First-principles data

| formula | space group | system | theory | remark | result |
|---|---|---|---|---|---|
| GeSiO₄ (100) surface | Cmmm | t_film = 9.1 Å | SCAN | doubtful: it includes the strain energy of another functional's geometry | surface energy per unit area 1.5 J/m² |
| molybdenum diarsenide (MoAs₂) | I4/mmm | point defect Bᵢ×, 27-atom supercell | DFT (LDA) | - | density of states within about 0.4 eV of the Fermi energy 0.626 states/eV per atom |
| Al4In7GaN12 | P3m1 | neutral Al vacancy (site 1 of 2), 24-atom cell | PBEsol+D3(BJ) | - | total spin magnetic moment of the cell 2.958 μB; maximum spin magnetic moment on a single atom 0.480 μB |
| rock-salt InN | Fm-3m | (001) surface, 7.1 Å film | PBE+D3 | doubtful: it includes the strain energy of another functional's geometry | surface energy per unit area 1.1 J/m² |
| Zr₅CuPb₃ | P6₃/mcm | point defect Ni_Cu, 1 out of 4 | DFT-r2SCAN | - | density of states within about 0.4 eV of the Fermi energy 0.738 states/eV per atom |
| NbMoSe₄ | Cm | 2D slab, 2-layer slab | DFT (LDA) | - | electron work function 5.8 eV |
| wolframite-type nickel tungsten oxide (001) surface | - | t_film = 4.9 Å | DFT-PBEsol | - | VBM depth below vacuum 6.5 eV |
| Ba₃SrTa₂O₉ | P3̄m1 | point defect V_Ta×, 30-atom supercell, referenced to the pure elements | DFT (LDA) | - | ΔEf 18.4 eV |
| In5Ga3Te2Se2S4 | P3m1 | - | DFT (LDA) | doubtful: it includes the strain energy of another functional's geometry | ΔEf -0.5 eV atom⁻¹ |
| monoclinic zirconium oxide (001) surface | P2₁/c | t_film = 10.6 Å | DFT (LDA) | - | VBM depth below vacuum 7.5 eV |
| Mo₃ReS₇Te | P3m1 | - | DFT-r2SCAN | - | density of states within about 0.4 eV of the Fermi energy 0.174 states/eV per atom |
| Zr₂S₃Te | P3m1 | (0001) biaxial strain ε∥ = +3%, ordered-cell indexing | PBE+D3(BJ) | doubtful: the average over energy may be far from the value at the Fermi level itself, and can even change the other way | density of states within about 0.4 eV of the Fermi energy 0.499 states/eV per atom |
| CdHgSTe (112̄0) surface | P3m1 | t_film = 6.6 Å | r2SCAN+D3(BJ) | - | calculated minimum direct band gap 1.664 eV |
| hexagonal ReB2 | P63/mmc | Al substituting for B, 1 in 16 | rSCAN | - | density of states within about 0.4 eV of the Fermi energy 0.213 states/eV per atom |
| HfNbW₂C₃ | R3m | point defect Cᵢ×, 28-atom supercell | DFT-r2SCAN | - | density of states within about 0.4 eV of the Fermi energy 0.318 states/eV per atom |
| rock salt hafnium(IV) carbide | - | point defect W_Hf, 1 out of 16 | TPSS | - | density of states within about 0.4 eV of the Fermi energy 0.184 states/eV per atom |